Computed values

Crystal & Symmetry & System & Method & Remark & Result \\
\hline
amorphous Si$_{3}$N$_{4}$ surface with F and NH densities of 4.3 and 4.3 nm⁻², respectively & - & surface N atom (bonded to H and 3 Si; donating an H bond to O; 1.3 Å below the adsorbate-free surface's top heavy atom) beside reacted acetic acid (split into C2H3O2 (on Si) and H (on N)), coverage 0.86 × 10¹⁴ cm⁻² & r2SCAN+rVV10 & one small patch, and a learned potential made the glass; the surface is metastable, as it has a lower form; other products may be lower & bond length N-H 1.06 Å; shortest bond length N-Si 1.83 Å; longest bond length N-Si 1.88 Å; hydrogen-bond length from H to its acceptor (donated to O) 1.68 Å \\
abstraction reaction SiCl(CH$_{3}$)$_{3}$ + SiCl$_{3}$ → Si(CH$_{3}$)$_{3}$ + SiCl$_{4}$ in the gas phase & - & - & transition-state theory with Eckart tunneling on r2SCAN-D4//ωB97X-D3(BJ) & - & log10 of the rate constant in cm³ molecule⁻¹ s⁻¹ (100 °C, high-pressure limit) -26.8; log10 of the rate constant in cm³ molecule⁻¹ s⁻¹ (200 °C, high-pressure limit) -24.2; log10 of the rate constant in cm³ molecule⁻¹ s⁻¹ (300 °C, high-pressure limit) -22.6; log10 of the rate constant in cm³ molecule⁻¹ s⁻¹ (400 °C, high-pressure limit) -21.4 \\
TiN(001)–monoclinic HfO$_{2}$(010)–TiN(001) sandwich structure & - & Al on Ti's site (0.4 Å outside the electrode's outer plane; nearest its centre are Al at 0.0 Å, O at 1.8 Å and N at 2.0 Å) in a stack & PBEsol on r2SCAN geometries & atoms' shifts narrowly missed their lab check; one small model of the interface; the stack has a lower, rebuilt form & initial-state O 1s binding-energy shift caused by the defect (one atom 1.8 Å from the defect's centre) -0.05 eV; initial-state N 1s binding-energy shift caused by the defect (mean over 2 atoms 2.0 Å from the defect's centre) -0.25 eV; initial-state N 1s binding-energy shift caused by the defect (mean over 2 atoms 2.1 Å from the defect's centre) -0.20 eV; initial-state N 1s binding-energy shift caused by the defect (one atom 2.5 Å from the defect's centre) -0.29 eV; initial-state Ti 2p binding-energy shift caused by the defect (mean over 2 atoms 2.9 Å from the defect's centre) 0.09 eV; initial-state Ti 2p binding-energy shift caused by the defect (one atom 3.0 Å from the defect's centre) 0.05 eV \\
cubic MgO & Fm-3m & Nb at the Mg position (Nb$_{\mathrm{Mg}}$), net spin moment: 0 μB for charge +3, 1 μB for charge +2 & HISS & such values missed their lab check & relaxation energy (charge +3, from the geometry of charge +2) 1.34 eV; Huang Rhys factor (charge +3, from the geometry of charge +2) 16; effective phonon energy (charge +3, along the +3/+2 configuration coordinate) 81 meV; relaxation energy (charge +2, from the geometry of charge +3) 1.36 eV; Huang Rhys factor (charge +2, from the geometry of charge +3) 17; effective phonon energy (charge +2, along the +3/+2 configuration coordinate) 78 meV \\
otherwise clean InAs(001)-β2(2×4) & - & reaction AsH2C(CH3)3(g) + Cl* → AsHC(CH3)3* + HCl(g) (exchange with a surface group; the molecule's H atom bonds to the surface group's Cl atom, and the rest of the molecule stays on the surface) at a surface In atom at the trench's edge, a neighbouring As bears H, 2.96 nm² cell & r2SCAN+rVV10 & - & zero-point correction to the adsorption energy before reaction 0.01 eV; zero-point correction to the reaction energy (from the separated reactants to the separated products) -0.06 eV \\
a-GaZnO (Ga:Zn = 5:1) & - & Ga atom (bonded to 5 O at 1.87 to 2.09 Å), defect-free, melt-quenched sample 3 & r2SCAN & such values missed their lab check; a learned potential made the glass & quadrupole coupling C_Q of ⁷¹Ga 15.8 MHz; field-gradient asymmetry η 0.79 \\
the reaction Ti(N(CH3)2)2Cl2* + SiI3* → Ti(N(CH3)2)2Cl* + SiClI3* on Si-terminated C49-TiSi2(021) (axes a < c < b) & - & - & RPBE//rev-vdW-DF2 & the surface itself rearranges; an adsorbate has partly split; further bonds break past the saddle & activation barrier from the separately adsorbed reactants 1.01 eV \\
Pd(111) with 3.8 Br per nm² on its terrace & - & etch step *PdBr + *Br → PdBr2(g) (the Pd is an adatom, and takes Br from the terrace), 1.05 nm² cell & transition-state theory on r2SCAN+rVV10 & not checked against measurements; r2SCAN+rVV10's magnetism here may be an artefact; the products lie above the transition state; the saddle may be that of another motion & log10 of the rate constant of crossing the barrier in s⁻¹ (25 °C) 11.6; log10 of the rate constant of crossing the barrier in s⁻¹ (250 °C) 11.8; log10 of the rate constant of crossing the barrier in s⁻¹ (600 °C) 12.0 \\